Calculated properties

Within WC, orthorhombic NbRuP (space group Pnma, no. 62) is found to have a density of states N(E) averaged over approximately EF ± 0.4 eV of 0.435 states/eV per atom.
monoclinic SrCa4Au2 (space group P2_1/m, no. 11) was studied in HSE, where its density of states N(E) averaged over approximately EF ± 0.4 eV equals 0.658 states/eV per atom.
A Mn substitutional on Pd (Mn(Pd)) (site 1 of 2) in TiAl3-type TaPd3 (1 in 27) was studied in BEEF-vdW, where its density of states N(E) averaged over approximately EF ± 0.4 eV equals 0.426 states/eV per atom, its spin polarization ratio near the Fermi energy equals -7.82 %, its net spin magnetic moment per cell equals 3.38 μB and its maximum site-projected spin moment equals 3.060 μB.
Within HSE, a P substitutional on N (P(N)) (site 2 of 2) in trigonal Zr8Al4CN3 (space group P-3m1, no. 164) (1 in 9) is found to have a density of states N(E) averaged over approximately EF ± 0.4 eV of 0.295 states/eV per atom.
Within r²SCAN, a Pb substitutional on Sn (Pb(Sn)) in tetragonal CrRh6Sn (space group P4/mmm, no. 123) (1 in 4) is found to have a density of states N(E) averaged over approximately EF ± 0.4 eV of 0.873 states/eV per atom, a spin polarization ratio near the Fermi energy of 21.10 %, a net spin magnetic moment per cell of 4.141 μB and a maximum site-projected spin moment of 2.369 μB.
Within GGA-PBEsol, a S substitutional on O (S(O)) (next to 4 Eu) in pyrochlore Eu2Hf2O7 (1 in 28) is found to have a density of states N(E) averaged over approximately EF ± 0.4 eV of 0.791 states/eV per atom, a spin polarization ratio near the Fermi energy of 99.37 %, a net spin magnetic moment per cell of 48 μB and a maximum site-projected spin moment of 6.085 μB.
The neutral N vacancy (V(N)) (4-fold site) in trigonal In5AlN2As4 (space group P3m1, no. 156) (36-atom cell) was studied in GGA-PBEsol, where its density of states N(E) averaged over approximately EF ± 0.4 eV equals 0.183 states/eV per atom.
A Ge substitutional on Pd (Ge(Pd)) in B2 PdCu (1 in 16) was studied in HSE (remark: doubtful), where its density of states N(E) averaged over approximately EF ± 0.4 eV equals 0.225 states/eV per atom.
Within WC, a Ni substitutional on Cu (Ni(Cu)) (next to 6 Co and 6 Cu) in rhombohedral Co3Cu4 (space group R-3m, no. 166) (25% Ni) is found to have a density of states N(E) averaged over approximately EF ± 0.4 eV of 0.957 states/eV per atom, a spin polarization ratio near the Fermi energy of -63.15 %, a net spin magnetic moment per cell of 5.456 μB and a maximum site-projected spin moment of 1.631 μB.
An In substitutional on Ge (In(Ge)) in orthorhombic IrRhGe4 (space group Fddd, no. 70) (1 in 16) was studied in HSE, where its density of states N(E) averaged over approximately EF ± 0.4 eV equals 0.337 states/eV per atom.
A Co substitutional on Ni (Co(Ni)) in tetragonal SrNiGe3 (space group I4mm, no. 107) (1 in 5) was studied in r²SCAN-L, where its density of states N(E) averaged over approximately EF ± 0.4 eV equals 0.361 states/eV per atom.
The neutral Mn vacancy (V(Mn)) (next to 4 Nb and 4 Ta) in tetragonal TaNb2Mn3 (space group P4/mmm, no. 123) (24-atom cell) was studied in HSE, where its density of states N(E) averaged over approximately EF ± 0.4 eV equals 0.276 states/eV per atom.